Simulation summary

| formula | system | method | remark | result |
|---|---|---|---|---|
| the gas-phase ion-pair formation e⁻ + InCl3(PMe3) → InCl3⁻ + PMe3⁺ + e⁻ | - | ωB97M-V//ωB97X-D3(BJ) | not checked against measurements | thermodynamic threshold energy at 0 K 6.85 eV |
| perovskite-type SrTiO$_3$ in which tin replaces 3 of the titanium atoms in 8 formula units | one special quasirandom structure, stress-free, space group P1, pseudo-cubic axes ordered a ≤ b ≤ c | DFT-LDA | not checked against measurements | unit cell parameter a 3.897 angstrom; length of lattice vector b 3.899 angstrom; length of lattice vector c 3.935 angstrom; V/f.u. 59.77 Å3; ⟨B–X–B⟩ angle (B = octahedral cation, X = bridging anion) 165.2 °; largest absolute difference between a cell angle and 90° 0.3 ° |
| Si$_{0.5}$Ge$_{0.5}$(100)-(2×1) slab whose dimer atoms each carry one H | C atom (in C2H5; bonded to 3 H and C) of reacted AlEt3 (split into C4H10Al (on Ge) and C2H5 (on Si)), adsorbate coverage of 0.82 per nm² | HSE06 ΔSCF on r²SCAN+rVV10 geometries | its lab check passed, but had no case like this; one random arrangement of the alloy; other products may be lower | C 1s core-level binding energy (CLBE, from the surface's pre-adsorption vacuum level, aligned to one measured peak) 289.97 eV |
| reactant complex of the gas-phase reaction CH3C(O)OH + SiF(OSiH3)3 → HF + Si(OSiH3)3(OC(O)(CH3)) | singlet; second reactant: a molecular model of a fluoride; surface modeled: silica | ωB97X-D3(BJ) | - | entropy minus the summed entropies of the isolated reactants, all at 1 bar and 298 K -166.0 J/(mol K); Hirshfeld charge of the first reactant fragment 0.08 e |